crystal	system	method	remark	transition level above valence band of amorphous Al2O3 (+3/+2) [eV]
oxygen vacancy with incorporated hydrogen near the interface between amorphous Al2O3 and the amorphous SiO2 beneath it	z = 2.1 Å into amorphous Al2O3, with z = 0 at interface 1	DFT-HSE06	one site in one model; a metastable level; the passivant doesn't stay bonded at the defect; an unsure charge correction; its depth differs with its charge; this method missed its lab check	3.61